Calculated properties

Q: What does r2SCAN+rVV10 shifted to the HSE06 gap give for KTl2In3Br6 (C2/m)?
A: The calculated onset above band gap is 0.01 eV, the onset of direct absorption at 10 per μm is 2.97 eV, the direct absorption at 589 nm is 0.00 per μm and the efficiency of an ideal solar cell 0.5 μm thick by direct absorption is 14.3 %.

Task: estimate the r2SCAN shifted to the HSE06 gap result for OsRb<sub>3</sub>O<sub>5</sub> (Cmcm, no. 63).
Answer: calculated onset above band gap 0.13 eV, onset of direct absorption at 10 per μm 2.38 eV, direct absorption at 589 nm 0.28 per μm and efficiency of an ideal solar cell 0.5 μm thick by direct absorption 14.1 %

Q: What does r2SCAN shifted to the HSE06 gap with spin–orbit coupling give for MgBiCsSe<sub>3</sub> (P2<sub>1</sub>/m, no. 11)?
A: The calculated onset above band gap is 0.23 eV, the onset of direct absorption at 10 per μm is 2.11 eV, the direct absorption at 589 nm is 9.4 per μm and the efficiency of an ideal solar cell 0.5 μm thick by direct absorption is 21.0 %.

Task: estimate the r2SCAN+rVV10 shifted to the HSE06 gap result for InS (P63/mmc).
Answer: calculated onset above band gap 0.09 eV, onset of direct absorption at 10 per μm 3.32 eV, direct absorption at 589 nm 2.1 per μm and efficiency of an ideal solar cell 0.5 μm thick by direct absorption 25.1 %

Task: estimate the r2SCAN shifted to the HSE06 gap result for Nb<sub>2</sub>RbPS<sub>10</sub> (Pc, no. 7).
Answer: calculated onset above band gap 0.01 eV, onset of direct absorption at 10 per μm 3.27 eV, direct absorption at 589 nm 0.00 per μm and efficiency of an ideal solar cell 0.5 μm thick by direct absorption 10.7 %

Task: estimate the r2SCAN+rVV10 shifted to the HSE06 gap result for UAgBa<sub>2</sub>S<sub>5</sub> (Cmc2<sub>1</sub>, no. 36).
Answer: calculated onset above band gap 0.11 eV, onset of direct absorption at 10 per μm 2.80 eV, direct absorption at 589 nm 3.1 per μm and efficiency of an ideal solar cell 0.5 μm thick by direct absorption 25.8 %

Task: estimate the r2SCAN+U shifted to the HSE06 gap result for Mn2(CO3)3 (P1).
Answer: calculated onset above band gap 0.03 eV, onset of direct absorption at 10 per μm 2.44 eV, direct absorption at 589 nm 0.00 per μm and efficiency of an ideal solar cell 0.5 μm thick by direct absorption 14.0 %

Task: estimate the r2SCAN+rVV10 shifted to the HSE06 gap result for Ga<sub>2</sub>InI<sub>3</sub> (I4/mmm, no. 139).
Answer: calculated onset above band gap 0.16 eV, onset of direct absorption at 10 per μm 2.53 eV, direct absorption at 589 nm 3.4 per μm and efficiency of an ideal solar cell 0.5 μm thick by direct absorption 26.9 %

Task: estimate the r2SCAN+rVV10 shifted to the HSE06 gap result for SrAs (P-62m, no. 189).
Answer: calculated onset above band gap 1.32 eV, onset of direct absorption at 10 per μm 2.43 eV, direct absorption at 589 nm 2.3 per μm and efficiency of an ideal solar cell 0.5 μm thick by direct absorption 6.1 %

Task: estimate the r2SCAN+rVV10 shifted to the HSE06 gap result for Ga<sub>2</sub>Ag<sub>2</sub>Te<sub>3</sub>S (C2, no. 5).
Answer: calculated onset above band gap 0.18 eV, onset of direct absorption at 10 per μm 2.46 eV, direct absorption at 589 nm 4.8 per μm and efficiency of an ideal solar cell 0.5 μm thick by direct absorption 27.7 %

Q: What does r2SCAN shifted to the HSE06 gap give for BiAg<sub>2</sub>SbS<sub>4</sub> (Imma, no. 74)?
A: The calculated onset above band gap is 0.88 eV, the onset of direct absorption at 10 per μm is 1.91 eV, the direct absorption at 589 nm is 21 per μm and the efficiency of an ideal solar cell 0.5 μm thick by direct absorption is 11.1 %.

Q: What does r2SCAN shifted to the HSE06 gap with spin–orbit coupling give for bismuth diselenide (BiSe<sub>2</sub>) (C2/m, no. 12)?
A: The calculated onset above band gap is 0.18 eV, the onset of direct absorption at 10 per μm is 1.36 eV, the direct absorption at 589 nm is 44 per μm and the efficiency of an ideal solar cell 0.5 μm thick by direct absorption is 22.5 %.

Task: estimate the r2SCAN shifted to the HSE06 gap with spin–orbit coupling result for Bi2Te2Se (P21/m).
Answer: calculated onset above band gap 0.27 eV, onset of direct absorption at 10 per μm 0.81 eV, direct absorption at 589 nm 64 per μm and efficiency of an ideal solar cell 0.5 μm thick by direct absorption 3.5 %

Q: What does r2SCAN shifted to the HSE06 gap give for HfAgLiSe<sub>3</sub> (P2<sub>1</sub>/m, no. 11)?
A: The calculated onset above band gap is 0.25 eV, the onset of direct absorption at 10 per μm is 2.30 eV, the direct absorption at 589 nm is 3.1 per μm and the efficiency of an ideal solar cell 0.5 μm thick by direct absorption is 19.5 %.

Q: What does r2SCAN shifted to the HSE06 gap give for Y2RuO6 (P21/c)?
A: The calculated onset above band gap is 0.16 eV, the onset of direct absorption at 10 per μm is 1.51 eV, the direct absorption at 589 nm is 3.9 per μm and the efficiency of an ideal solar cell 0.5 μm thick by direct absorption is 28.6 %.

Task: estimate the r2SCAN+rVV10 shifted to the HSE06 gap result for PbCsBrCl<sub>2</sub> (P4/mbm, no. 127).
Answer: calculated onset above band gap 0.05 eV, onset of direct absorption at 10 per μm 3.53 eV, direct absorption at 589 nm 0.00 per μm and efficiency of an ideal solar cell 0.5 μm thick by direct absorption 8.9 %

Task: estimate the r2SCAN+rVV10 shifted to the HSE06 gap result for Hf<sub>3</sub>TeBr<sub>7</sub> (Cm, no. 8).
Answer: calculated onset above band gap 0.16 eV, onset of direct absorption at 10 per μm 2.77 eV, direct absorption at 589 nm 7.5 per μm and efficiency of an ideal solar cell 0.5 μm thick by direct absorption 20.3 %

Q: What does r2SCAN shifted to the HSE06 gap give for ReEuH<sub>9</sub> (Cmcm, no. 63)?
A: The calculated onset above band gap is 0.03 eV, the onset of direct absorption at 10 per μm is 2.84 eV, the direct absorption at 589 nm is 0.00 per μm and the efficiency of an ideal solar cell 0.5 μm thick by direct absorption is 11.4 %.

Q: What does r2SCAN+rVV10 shifted to the HSE06 gap give for CdRbSb (P6<sub>3</sub>/mmc, no. 194)?
A: The calculated onset above band gap is 0.02 eV, the onset of direct absorption at 10 per μm is 1.12 eV, the direct absorption at 589 nm is 11 per μm and the efficiency of an ideal solar cell 0.5 μm thick by direct absorption is 24.4 %.

Q: What does r2SCAN+U shifted to the HSE06 gap give for SrMoB<sub>2</sub>O<sub>6</sub> (R-3, no. 148)?
A: The calculated onset above band gap is 0.35 eV, the onset of direct absorption at 10 per μm is 4.37 eV, the direct absorption at 589 nm is 2.9 per μm and the efficiency of an ideal solar cell 0.5 μm thick by direct absorption is 7.4 %.

Task: estimate the r2SCAN+rVV10 shifted to the HSE06 gap result for YAlTe3 (Ama2).
Answer: calculated onset above band gap 0.45 eV, onset of direct absorption at 10 per μm 2.56 eV, direct absorption at 589 nm 1.3 per μm and efficiency of an ideal solar cell 0.5 μm thick by direct absorption 17.2 %

Q: What does r2SCAN+rVV10 shifted to the HSE06 gap give for CdTlKGeTe<sub>4</sub> (I222, no. 23)?
A: The calculated onset above band gap is 0.22 eV, the onset of direct absorption at 10 per μm is 1.98 eV, the direct absorption at 589 nm is 13 per μm and the efficiency of an ideal solar cell 0.5 μm thick by direct absorption is 24.5 %.

Q: What does r2SCAN shifted to the HSE06 gap with spin–orbit coupling give for PbBa<sub>2</sub>Te<sub>3</sub> (Immm, no. 71)?
A: The calculated onset above band gap is 0.10 eV, the onset of direct absorption at 10 per μm is 1.88 eV and the efficiency of an ideal solar cell 0.5 μm thick by direct absorption is 24.2 %.

Q: What does r2SCAN+rVV10 shifted to the HSE06 gap give for C<sub>15</sub>H<sub>10</sub>MnO<sub>7</sub> (C2/c, no. 15)?
A: The calculated onset above band gap is 0.03 eV, the onset of direct absorption at 10 per μm is 3.65 eV, the direct absorption at 589 nm is 0.00 per μm and the efficiency of an ideal solar cell 0.5 μm thick by direct absorption is 8.1 %.

Task: estimate the r2SCAN shifted to the HSE06 gap result for Cs4AmF10 (C2/m).
Answer: calculated onset above band gap 0.80 eV, onset of direct absorption at 10 per μm 3.42 eV, direct absorption at 589 nm 0.00 per μm and efficiency of an ideal solar cell 0.5 μm thick by direct absorption 3.7 %

Task: estimate the r2SCAN shifted to the HSE06 gap result for AuLiP<sub>2</sub> (Cc, no. 9).
Answer: calculated onset above band gap 0.44 eV, onset of direct absorption at 10 per μm 1.72 eV, direct absorption at 589 nm 19 per μm and efficiency of an ideal solar cell 0.5 μm thick by direct absorption 15.2 %

Task: estimate the r2SCAN+rVV10 shifted to the HSE06 gap result for Ba6AsSe3S2 (C2/m).
Answer: calculated onset above band gap 0.05 eV, onset of direct absorption at 10 per μm 1.46 eV, direct absorption at 589 nm 2.0 per μm and efficiency of an ideal solar cell 0.5 μm thick by direct absorption 21.1 %

Q: What does r2SCAN shifted to the HSE06 gap give for GaLi<sub>3</sub>P<sub>2</sub> (Ibam, no. 72)?
A: The calculated onset above band gap is 1.32 eV, the onset of direct absorption at 10 per μm is 2.86 eV, the direct absorption at 589 nm is 0.56 per μm and the efficiency of an ideal solar cell 0.5 μm thick by direct absorption is 7.8 %.

Q: What does r2SCAN shifted to the HSE06 gap give for wurtzite aluminum arsenide (P6<sub>3</sub>mc, no. 186)?
A: The calculated onset above band gap is 0.58 eV, the onset of direct absorption at 10 per μm is 3.61 eV, the direct absorption at 589 nm is 0.00 per μm and the efficiency of an ideal solar cell 0.5 μm thick by direct absorption is 4.0 %.

Q: What does r2SCAN shifted to the HSE06 gap give for FeAsP (Pmn2<sub>1</sub>, no. 31)?
A: The calculated onset above band gap is 0.37 eV, the onset of direct absorption at 10 per μm is 2.08 eV, the direct absorption at 589 nm is 12 per μm and the efficiency of an ideal solar cell 0.5 μm thick by direct absorption is 20.7 %.

Task: estimate the r2SCAN shifted to the HSE06 gap result for AgThPO (P4/nmm, no. 129).
Answer: calculated onset above band gap 0.32 eV, onset of direct absorption at 10 per μm 2.33 eV, direct absorption at 589 nm 4.5 per μm and efficiency of an ideal solar cell 0.5 μm thick by direct absorption 8.5 %

Q: What does r2SCAN+rVV10 shifted to the HSE06 gap give for AuRuF6 (C2/m)?
A: The calculated onset above band gap is 0.05 eV, the onset of direct absorption at 10 per μm is 1.36 eV, the direct absorption at 589 nm is 4.0 per μm and the efficiency of an ideal solar cell 0.5 μm thick by direct absorption is 31.1 %.